Computed values

NaPSe3 (P-1, #2), (100) face, 17.6 Å thick film by r2SCAN -> EA 4.2 eV